monoclinic ZrO2, Cd replacing Zr (CdZr), total magnetic moment 2 μB for q = +2 and 1 μB for q = +1
functional: HSE06 hybrid DFT
remark: the same atoms are lower as another defect; such energies were too low in their lab check
E_em for electron capture at q = +2 (vertical, if radiative): 3.78 eV

Lu-doped tetragonal (P42/nmc) HfO2 with Lu on 6.25% of cation sites and compensating vacancies on 1.56% of O sites, 0% biaxial strain relative to the polar phase's (111) plane, lowest-energy orientation for this phase, one Hf30Lu2O63 SQS cell
functional: r2SCAN+rVV10
remark: this method missed its lab check; the tetragonal cell is distorted, and is tetragonal only on average
mean static relative permittivity at constant strain: 45.0
static ε_zz at fixed strain, z along the film normal and the fourfold axis at about 55° to z: 38.0
smallest principal value of ε_r^S (static): 18.7
intermediate principal value of the clamped static dielectric tensor: 43.7
greatest principal value of the static relative permittivity tensor at zero strain change: 72.6

unmodified TiN (100) surface, ordered monolayer of the carboxylic acid C19H38O2 (R-COOH → RCOO* + ½ H2, R = octadecyl)
functional: rev-vdW-DF2
remark: this kind of calculation missed its lab check
most stable coverage by energy per molecule (among 3.2, 3.74 and 4.48): 4.48 molecules/nm²

wurtzite AlN (space group P63mc), Ti on Al's site, charge -1, spin 1, about C3v symmetry
functional: r2SCAN on HSE06 geometries
spin population summed over all Al atoms: 0.19 electrons
spin population summed over all N atoms: 0.26 electrons
spin population summed over all Ti atoms: 1.55 electrons

pristine Cu(110), ordered monolayer of the thiol C10H5F17S (R-SH → RS* + ½ H2, R = 1H,1H,2H,2H-perfluorodecyl), packing density 2.79 molecules/nm², 1 per supercell
functional: rev-vdW-DF2
remark: this kind of calculation missed its lab check; without the metal adatoms that real thiolates bind
film thickness from the topmost atom of the uncoated substrate to the topmost atom of the monolayer, ignoring hydrogen: 11.6 Å

4H-SiC, Al–C complex (Al_Si–C_i), lowest-energy configuration for each charge state
functional: HSE06 hybrid DFT
remark: not checked against measurements
charge-state -1 relaxation volume, Fermi level pinned to the valence band edge: 14.2 Å3
relaxation volume of the defect with charge -1, electron chemical potential at the CBM: 13.8 Å3
biaxial strain coefficient of the formation energy ((001) plane, tensile strain positive) in charge state -1, Fermi energy at the valence-band maximum: -383 meV/%
strain derivative of the defect formation energy for uniaxial stress along [100] (tensile strain positive), charge state -1, E_F at the VBM, minimum over defect orientations: -251 meV/%
maximum strain derivative of the defect formation energy over orientations, uniaxial tension along [100], charge state -1, Fermi level at the VBM: -101 meV/%

amorphous InGaZnO4 with 6.9 OH per nm², band of the symmetric C-H stretch of CH3 bonded to C (3 modes per cell) at the reacting site before the step O-H* + O-SiH2(NHtBu)* → (O)2SiH2* + tBuNH2 (earlier: SiH2(NHtBu)2 binds at O-H and loses NHtBu as tBuNH2), 1.2 nm² cell
functional: DFT (PBEsol)
remark: not checked against measurements; one small patch, and a learned potential made the glass; rough, from few k-points
sum of the two in-plane components of the infrared intensity per cell: 53 km/mol

α-cristobalite SiO2(101) with 4.9 single silanols per nm², reaction O-WCl4* + H2S → O-WCl3(SH)* + HCl (co-reactant's ligand exchange; following O-H* + WCl5 → O-WCl4* + HCl; the grafted W is bonded to one O and one OH of the surface), 1.63 nm² cell
functional: RPBE//r2SCAN+rVV10
remark: not checked against measurements
E_ads before reaction (negative = bound): -0.53 eV
overall reaction energy, from separated reactants to separated products: -0.40 eV
reaction energy from separated reactants to separated products, best site found: -0.51 eV
E_rxn with the gaseous product still adsorbed, relative to the separated reactants: 0.13 eV
desorption energy of the gaseous product: -0.52 eV